Simulation summary

compound & symmetry & case & theory & result \\
\hline
ε-Ti2N & - & - & DFT-HSE06 & density of states N(E) averaged over approximately EF ± 0.2 eV 0.356 states/eV per atom \\
ordered Hf0.6Zr0.4S1.8Te0.2 & Cm, no. 8 & 2D form, 1 layer & r²SCAN+rVV10 & conduction band minimum below the vacuum level 5.08 eV \\
Sc6MoAs2 & P-62m, no. 189 & - & DFT-PBEsol & cell volume per atom 20.0 Å³/atom \\
PtNi3Ge2 & P4mm, no. 99 & Ge-site Pb (next to 5 Ni and 4 Pt), 1 in 8 & DFT-PBEsol & substitution energy 1.96 eV \\